CoRhS$_{2}$Br$_{2}$, atomically thin sheet
functional: DFT (LDA)
remark: doubtful
WF: 5.89 eV

GeSSe, sheet
functional: PBE+D3(BJ)-ATM+SOC
remark: doubtful
WF: 5.83 eV

Ga$_{2}$Se$_{2}$Te, atomically thin sheet
functional: DFT-HSE06
remark: doubtful: this k-mesh is coarse for a metal
WF: 5.01 eV

titanium(IV) selenide (TiSe$_{2}$), atomically thin sheet, +2.4% biaxial strain in its plane
functional: PW91
WF: 5.42 eV